Simulation summary

crystal & symmetry & system & theory & remark & surface energy [J/m2] \\
\hline
Co3SiW2 & #194 & (20-23) facet, no spin & DFT-PBEsol & - & 3.41 \\
TiWN2 & P-6m2 & (20-23) surface & DFT-r2SCAN & - & 2.84 \\
AlO3Rb3 & #12 & (1 1 -1) facet & DFT-r2SCAN & - & 0.31 \\
Th3P4 & I-43d & (411) surface & DFT-r2SCAN & may be polar & 1.35 \\
O3RaTi & #57 & (0 1 0) facet & DFT-r2SCAN & - & 0.63 \\
Ni3IrGe4 & Pm & (011) surface, no spin & r2SCAN+rVV10 & - & 1.69 \\
Co9Ge2Si & #71 & (1 1 2) facet & DFT-r2SCAN & - & 2.03 \\
CrSiTb & #189 & (21-30) facet & DFT-r2SCAN & - & 1.56 \\